Relaxed structures from a DFT study of interstitial H near the interface of Si3N4 on Si(001)

They can include metastable forms and reference structures, such as a clean host or a free molecule. Learned potentials proposed many of the starting structures, and made any amorphous part.

A periodic cell (H19N72Si163, charge +1), relaxed in r2SCAN:
254
Lattice="11.5491 0 0 0 11.5491 0 0.5542 0.4135 28.1478" pbc="T T T"
N 6.873 3.504 0.019
N 11.408 5.028 0.081
Si 6.577 8.947 0.069
N 6.569 10.632 0.116
H 0.121 5.986 0.28
N 4.058 3.911 0.46
N 4.173 0.216 0.57
Si 9.724 0.45 0.8
Si 9.933 4.551 0.983
Si 9.727 8.45 0.976
Si 2.485 3.455 1.16
Si 5.668 3.778 1.224
Si 2.563 11.515 1.237
Si 2.823 7.72 1.342
Si 5.66 11.409 1.415
Si 5.221 7.818 1.557
Si 9.978 2.359 2.22
Si 2.136 5.656 2.351
Si 9.78 6.38 2.38
Si 5.898 5.791 2.518
Si 9.638 10.195 2.479
Si 6.008 1.903 2.589
Si 2.172 9.639 2.578
Si 2.277 1.794 2.711
Si 5.73 9.672 2.932
Si 8.051 2.152 3.733
Si 0.193 6.044 3.707
Si 0.209 2.138 3.793
Si 7.886 6.038 3.779
Si 0.105 9.874 3.767
Si 3.976 5.76 3.894
Si 7.838 9.839 3.956
Si 4.156 1.921 4.061
Si 3.851 9.724 4.221
Si 0.191 4.098 5.115
Si 7.939 4.068 5.124
Si 0.176 7.918 5.143
Si 0.173 0.213 5.197
Si 7.903 0.26 5.231
Si 7.862 7.877 5.245
Si 4.056 3.916 5.307
Si 3.959 7.691 5.322
Si 4.015 0.111 5.497
Si 9.837 4.05 6.522
Si 9.818 0.169 6.605
Si 2.071 4.022 6.567
Si 6.029 4.022 6.565
Si 2.029 7.837 6.615
Si 5.94 7.829 6.603
Si 9.819 7.849 6.556
Si 2.021 0.191 6.69
Si 6.021 0.176 6.688
Si 9.82 2.141 7.92
Si 9.821 5.94 7.94
Si 2.046 2.143 7.988
Si 5.984 2.137 7.983
Si 2.062 5.923 7.962
Si 5.976 5.923 7.963
Si 5.98 9.746 7.977
Si 2.075 9.757 7.977
Si 9.814 9.758 7.954
Si 4.015 2.145 9.296
Si 7.917 2.141 9.319
Si 4.016 5.948 9.287
Si 7.895 5.939 9.315
Si 11.719 5.923 9.34
Si 7.892 9.729 9.342
Si 4.026 9.765 9.307
Si 11.694 2.141 9.351
Si 11.724 9.735 9.354
Si 4.023 0.176 10.596
Si 7.898 0.174 10.603
Si 11.723 0.166 10.626
Si 4.005 4.061 10.681
Si 7.888 4.057 10.716
Si 11.723 4.052 10.743
Si 4.021 7.837 10.699
Si 7.879 7.81 10.741
Si 11.734 7.808 10.748
Si 5.956 0.213 11.921
Si 2.11 0.195 11.957
Si 5.921 4.076 12.042
Si 9.805 11.662 11.966
Si 2.118 4.071 12.097
Si 9.804 4.062 12.092
Si 2.126 7.822 12.121
Si 5.924 7.82 12.1
Si 9.804 7.774 12.108
Si 9.813 2.049 13.265
Si 5.89 2.117 13.311
Si 2.08 9.846 13.33
Si 5.983 9.861 13.276
Si 2.152 2.093 13.351
Si 9.803 9.749 13.354
Si 2.147 5.923 13.601
Si 5.888 5.904 13.558
Si 9.81 5.909 13.593
Si 7.861 2.01 14.526
Si 11.734 2.012 14.592
Si 4.052 10.012 14.571
Si 7.869 9.729 14.675
Si 11.714 9.77 14.714
Si 4.032 2.181 14.787
Si 7.818 5.838 14.917
Si 11.77 5.917 14.986
Si 4.033 5.918 15.112
Si 7.858 11.709 15.921
Si 4.127 8.212 15.974
Si 11.65 11.715 16.021
Si 4.021 0.27 16.125
Si 7.879 3.734 16.071
Si 11.727 3.782 16.092
Si 7.776 7.857 16.145
Si 11.846 7.969 16.245
Si 4.005 3.797 16.564
H 9.618 9.78 17.139
Si 9.69 0.67 17.283
Si 9.808 3.144 17.276
Si 9.746 8.29 17.304
Si 2.363 8.671 17.395
Si 6.037 11.69 17.383
Si 2.001 11.777 17.399
Si 5.915 8.524 17.464
Si 6.183 3.211 17.631
Si 1.82 3.3 17.724
N 6.082 10.125 18.184
N 2.12 10.237 18.264
N 6.292 1.543 18.448
N 1.64 1.632 18.483
N 2.776 7.429 18.556
N 5.669 7.37 18.745
H 6.387 6.652 18.791
N 9.821 3.99 18.871
N 6.666 4.328 18.939
N 1.349 4.52 18.934
H 11.586 7.173 18.914
H 6.829 10.089 18.89
N 4.033 5.096 19.442
Si 4.189 6.83 19.4
N 11.14 9.881 19.447
Si 9.938 11.148 19.399
Si 1.361 7.325 19.546
Si 9.833 8.703 19.609
Si 8.243 4.059 19.662
Si 11.345 4.241 19.752
Si 1.253 10.14 19.792
Si 0.796 1.359 20.045
N 8.758 10.067 20.124
N 10.683 0.86 20.23
Si 6.435 1.677 20.2
Si 5.39 4.292 20.177
Si 2.479 4.884 20.254
H 10.062 1.647 20.385
N 7.844 2.607 20.607
N 1.638 8.726 20.563
N 5.125 2.698 20.694
N 0.523 2.919 20.655
N 1.758 6.322 20.823
N 1.605 11.526 20.811
H 4.003 10.19 20.884
N 9.315 7.752 20.991
H 6.159 8.667 21.013
N 8.405 5.036 21.084
N 4.169 7.169 21.183
N 10.966 5.058 21.27
N 6.012 0.553 21.494
Si 2.59 7.716 21.531
H 6.525 5.793 21.59
Si 8.368 9.207 21.595
N 5.798 5.091 21.666
Si 9.606 6.139 21.674
N 6.639 9.201 21.737
N 3.101 4.36 21.806
N 4.007 10.375 21.89
Si 11.268 3.478 22.039
Si 8.318 3.572 21.983
Si 4.907 1.785 22.141
Si 4.289 5.69 22.176
Si 2.67 11.458 22.222
Si 5.721 10.565 22.269
N 3.196 1.558 22.364
N 9.804 2.767 22.381
H 11.605 8.729 22.452
Si 2.522 3.087 22.822
H 11.044 11.559 22.799
N 11.327 7.965 23.058
N 2.44 8.065 23.125
N 0.841 3.03 23.214
N 8.979 9.527 23.234
N 9.289 6.41 23.418
N 8.004 3.79 23.703
N 5.466 2.027 23.807
Si 9.833 8.077 23.828
N 2.119 10.825 23.809
N 10.912 11.512 23.81
N 8.242 0.926 23.854
Si 9.126 2.395 23.897
N 4.219 5.929 23.891
Si 1.122 7.424 23.934
N 6.061 10.815 23.986
N 1.361 5.777 24.085
H 4.499 7.995 24.123
Si 9.25 11.064 24.176
Si 2.68 9.238 24.325
Si 6.609 0.87 24.433
N 3.108 3.513 24.366
H 0.594 5.263 24.507
Si 8.426 5.296 24.47
Si 2.821 5.177 24.72
N 4.321 8.779 24.744
Si 12.001 2.726 24.834
Si 0.819 11.526 24.773
Si 5.503 5.583 24.926
N 7.043 6.243 24.907
N 10.295 2.498 25.07
Si 4.487 2.768 25.054
N 1.431 8.413 25.34
Si 5.574 9.784 25.275
N 1.317 1.474 25.529
N 10.114 8.381 25.556
N 5.273 4.134 25.782
N 11.968 4.071 25.896
N 8.828 10.822 25.857
N 9.134 4.873 26.008
N 11.91 10.699 26.146
N 6.595 0.995 26.179
Si 10.327 3.708 26.248
N 3.949 1.734 26.317
N 6.988 8.83 26.258
Si 11.681 9.023 26.268
Si 6.824 7.089 26.399
Si 8.844 9.213 26.361
N 2.838 5.333 26.47
N 5.149 6.545 26.532
H 4.431 7.268 26.485
N 4.756 10.579 26.51
Si 2.322 1.707 26.938
Si 5.059 0.63 27.002
H 4.033 10.056 26.986
Si 8.022 11.93 27.027
Si 4.429 4.959 27.059
Si 1.424 4.568 27.16
H 10.28 3.251 27.634
Si 8.599 5.057 27.677
N 7.763 6.543 27.665
Si 12.01 11.069 27.826
N 9.051 1.324 27.893
N 2.083 3.182 27.929
H 3.011 8.312 28.047
N 11.61 9.235 28.029
N 2.055 11.876 27.99
H 7.78 2.951 28.132
H 8.293 7.272 28.136
N 8.844 8.966 28.066

A periodic cell (H19N72Si163, net moment 1 μB), relaxed in HSE06:
254
Lattice="11.5491 0 0 0 11.5491 0 0.5542 0.4135 28.1478" pbc="T T T"
N 6.914 3.492 0.034
Si 6.556 8.91 0.023
N 11.442 5.007 0.094
N 6.563 10.598 0.121
H 0.119 5.98 0.257
N 4.08 3.883 0.418
N 4.169 0.188 0.58
Si 9.719 0.434 0.803
Si 9.956 4.54 0.971
Si 9.713 8.446 0.954
Si 2.535 3.443 1.117
Si 5.665 3.764 1.188
Si 2.559 11.507 1.242
Si 2.83 7.723 1.372
Si 5.657 11.377 1.415
Si 5.221 7.808 1.551
Si 9.98 2.353 2.214
Si 2.151 5.64 2.336
Si 9.79 6.372 2.367
Si 5.899 5.776 2.492
Si 9.635 10.182 2.476
Si 6.006 1.891 2.568
Si 2.175 9.638 2.599
Si 2.286 1.804 2.695
Si 5.729 9.648 2.936
Si 8.047 2.146 3.72
Si 0.205 6.038 3.693
Si 0.216 2.137 3.781
Si 7.886 6.034 3.76
Si 0.103 9.87 3.769
Si 3.985 5.756 3.881
Si 7.836 9.835 3.956
Si 4.162 1.918 4.051
Si 3.857 9.728 4.231
Si 0.191 4.097 5.106
Si 7.938 4.066 5.11
Si 0.18 7.91 5.136
Si 0.172 0.214 5.19
Si 7.905 0.259 5.225
Si 7.865 7.869 5.235
Si 4.058 3.915 5.298
Si 3.962 7.685 5.313
Si 4.017 0.117 5.498
Si 9.835 4.049 6.512
Si 9.82 7.845 6.548
Si 9.819 0.172 6.6
Si 2.072 4.021 6.559
Si 6.03 4.022 6.557
Si 2.032 7.835 6.609
Si 5.941 7.827 6.594
Si 2.02 0.193 6.686
Si 6.025 0.179 6.685
Si 9.817 2.143 7.914
Si 9.819 5.938 7.934
Si 9.814 9.757 7.946
Si 2.043 2.145 7.983
Si 5.985 2.141 7.979
Si 2.06 5.922 7.956
Si 5.975 5.922 7.956
Si 5.98 9.746 7.97
Si 2.075 9.757 7.97
Si 4.013 2.148 9.291
Si 7.915 2.145 9.315
Si 11.691 2.145 9.346
Si 4.014 5.949 9.282
Si 7.893 5.941 9.31
Si 11.717 5.924 9.335
Si 7.891 9.73 9.335
Si 11.722 9.736 9.348
Si 4.026 9.766 9.301
Si 4.02 0.178 10.59
Si 7.894 0.177 10.597
Si 11.718 0.168 10.62
Si 4.002 4.064 10.678
Si 7.884 4.061 10.714
Si 11.719 4.054 10.741
Si 4.018 7.839 10.695
Si 7.875 7.812 10.737
Si 11.73 7.81 10.745
Si 5.953 0.217 11.917
Si 2.105 0.2 11.95
Si 5.917 4.08 12.041
Si 9.8 11.667 11.96
Si 2.114 4.074 12.094
Si 9.8 4.068 12.09
Si 2.122 7.825 12.119
Si 5.921 7.823 12.098
Si 9.798 7.779 12.106
Si 2.147 2.097 13.349
Si 5.884 2.121 13.309
Si 9.808 2.053 13.262
Si 9.794 9.757 13.35
Si 2.073 9.853 13.324
Si 5.978 9.866 13.273
Si 2.141 5.925 13.598
Si 5.883 5.907 13.558
Si 9.803 5.913 13.592
Si 7.856 2.017 14.525
Si 11.728 2.021 14.589
Si 4.046 10.02 14.565
Si 7.862 9.739 14.677
Si 11.705 9.78 14.707
Si 4.027 2.187 14.786
Si 7.812 5.841 14.92
Si 11.762 5.923 14.984
Si 4.026 5.917 15.112
Si 7.85 11.721 15.925
Si 4.113 8.219 15.964
Si 11.644 11.725 16.016
Si 4.017 0.276 16.125
Si 7.869 3.733 16.077
Si 11.717 3.787 16.093
Si 7.771 7.867 16.142
Si 11.833 7.982 16.238
Si 3.997 3.797 16.569
H 9.611 9.807 17.122
Si 9.687 0.679 17.279
Si 9.799 3.15 17.284
Si 9.74 8.317 17.302
Si 2.348 8.684 17.385
Si 6.03 11.699 17.393
Si 1.994 11.787 17.394
Si 5.901 8.528 17.452
Si 6.176 3.201 17.645
Si 1.807 3.304 17.727
N 6.082 10.126 18.171
N 2.111 10.247 18.251
N 6.278 1.545 18.467
N 1.634 1.638 18.474
N 2.753 7.432 18.531
N 5.639 7.366 18.715
H 6.357 6.651 18.771
N 9.809 3.99 18.873
N 6.659 4.32 18.94
N 1.331 4.519 18.933
H 11.572 7.184 18.878
H 6.819 10.085 18.882
N 4.009 5.093 19.41
Si 4.162 6.83 19.385
N 11.141 9.885 19.422
Si 9.941 11.149 19.39
Si 1.344 7.329 19.524
Si 9.835 8.709 19.612
Si 8.233 4.057 19.677
Si 11.333 4.237 19.76
Si 1.251 10.151 19.782
Si 0.8 1.362 20.041
N 8.771 10.07 20.122
N 10.692 0.861 20.21
Si 6.432 1.697 20.226
Si 5.37 4.31 20.17
Si 2.468 4.891 20.25
H 10.074 1.638 20.415
N 1.615 8.726 20.539
N 7.849 2.613 20.619
N 5.137 2.722 20.729
N 0.519 2.918 20.652
N 1.736 6.328 20.803
N 1.615 11.533 20.802
H 4.013 10.21 20.895
N 9.314 7.756 20.988
H 6.152 8.676 21.033
N 8.406 5.035 21.095
N 4.136 7.196 21.146
N 10.956 5.05 21.278
N 6.014 0.572 21.518
H 6.521 5.856 21.524
Si 2.562 7.724 21.513
N 5.776 5.179 21.591
Si 8.373 9.214 21.598
Si 9.603 6.144 21.692
N 6.647 9.229 21.729
N 3.106 4.379 21.792
N 4.013 10.398 21.896
Si 11.274 3.473 22.045
Si 8.344 3.572 21.999
Si 4.914 1.799 22.177
Si 4.272 5.739 22.173
Si 2.677 11.477 22.227
Si 5.725 10.577 22.291
N 3.199 1.577 22.366
N 9.817 2.741 22.38
H 11.609 8.691 22.446
Si 2.54 3.116 22.832
H 11.036 11.552 22.814
N 11.323 7.928 23.046
N 2.425 8.075 23.105
N 0.858 3.043 23.211
N 8.992 9.533 23.226
N 9.266 6.427 23.425
N 8.066 3.799 23.719
N 5.462 2.009 23.845
Si 9.835 8.078 23.822
N 2.118 10.834 23.802
N 10.909 11.512 23.823
N 8.249 0.929 23.885
Si 9.154 2.388 23.913
N 4.263 5.956 23.891
Si 1.127 7.412 23.934
N 6.071 10.799 24.005
N 1.415 5.779 24.098
Si 9.248 11.059 24.193
H 4.448 7.873 24.284
Si 2.681 9.24 24.309
N 3.123 3.527 24.376
Si 5.726 5.112 24.443
Si 6.61 0.855 24.461
H 0.674 5.252 24.55
Si 8.436 5.322 24.515
Si 2.906 5.22 24.732
N 4.304 8.774 24.745
Si 12.036 2.742 24.835
Si 0.822 11.533 24.775
N 6.995 6.169 24.956
N 10.332 2.505 25.071
Si 4.48 2.768 25.103
N 1.414 8.432 25.316
Si 5.578 9.744 25.286
N 1.33 1.474 25.529
N 10.113 8.385 25.542
N 5.264 4.142 25.801
N 11.997 4.08 25.896
N 8.808 10.793 25.859
N 9.18 4.876 26.02
N 11.909 10.71 26.147
N 6.594 0.976 26.2
N 3.945 1.696 26.33
Si 10.363 3.71 26.256
N 6.975 8.786 26.258
Si 11.667 9.035 26.25
Si 8.813 9.175 26.345
Si 6.708 7.008 26.42
N 2.861 5.36 26.472
N 4.772 10.551 26.525
H 4.396 7.322 26.66
Si 2.326 1.699 26.947
N 5.126 6.674 26.927
Si 5.06 0.601 27.013
Si 4.487 5.072 27.033
H 4.035 10.031 26.978
Si 8.015 11.899 27.04
Si 1.468 4.576 27.149
H 10.311 3.225 27.637
N 7.775 6.53 27.645
Si 8.613 5.063 27.675
Si 12.004 11.063 27.827
N 9.047 1.294 27.9
N 2.1 3.178 27.919
N 11.597 9.24 28.014
N 2.042 11.874 28.005
H 7.818 2.941 28.14
H 8.305 7.275 28.08
H 2.981 8.356 28.098
N 8.834 8.948 28.051
